Computed values

| Crystal | System | Method | Remark | Passivation reaction energy (negative if exothermic) exchanging atoms with orthorhombic S8 and N2 molecules (Fermi level at mid-gap of GaN) [eV] |
|---|---|---|---|---|
| S substituted for the threefold-coordinated N of a dangling bond backed by three Ga, near the Al<sub>2</sub>O<sub>3</sub>/GaN(0001) interface | N-face GaN(000-1)/Al<sub>2</sub>O<sub>3</sub>, interface no. 2, 1.3 Å on the GaN side | r2SCAN | one site in one model; not checked against measurements | -1.56 |